Computed values

With r2SCAN+rVV10, we obtain for vanadium dioxyfluoride (P2/c, No. 13) a net moment of 0.00 μB per atom. Calculations on PbCu2O4 (I41/a, No. 88) with r2SCAN+U yield a density of 8.67 g/cm³ and an energy above competing phases of 10 meV/atom. With r2SCAN+U, we obtain for LiCuO2 (P21/c, No. 14) a volume of 9.1 Å³ per atom. Calculations on the (311) surface of Ta2Os5GeB2 (P4/mbm) with DFT (r2SCAN) yield a surface energy of 2.87 J/m². Calculations on Hf6NTe2 (P21, No. 4) with DFT (r2SCAN) yield a bulk modulus of 55 GPa. Calculations on Sr3Bi2O6 (R-3, No. 148) with DFT (r2SCAN) yield a net moment of 0.00 μB per atom. With DFT (r2SCAN), we obtain for Mn4Ni7Ge6 (Im-3m) (remark: the magnetic order is undecided) a largest atomic moment of 3.99 μB, a magnetisation of 0.00 T, a size of the spin polarisation at Fermi level of 0.00 % and a lead of parallel spins over the best other order of -2 meV per magnetic atom. Calculations on Sr32PbGe7N32 (C2, No. 5) with r2SCANh yield a calculated band gap with spin-orbit coupling of 1.89 eV, a density of 4.99 g/cm³ and an energy above competing phases of 56 meV/atom. Calculations on the (101) face of K14Pb17O24 (P1, No. 1) with DFT (r2SCAN) yield a surface energy of 0.41 J/m². Calculations on the (111) face of pyrochlore Tl2Pt2O7 with DFT (r2SCAN) (remark: may be polar) yield a surface energy of 1.56 J/m². Calculations on Lu2Re3Al (P63/mmc) with DFT (r2SCAN) yield an energy of formation of -0.40 eV per atom. With DFT (r2SCAN), we obtain for the (110) face of PdInSn (Cmce, No. 64) a surface energy of 0.87 J/m².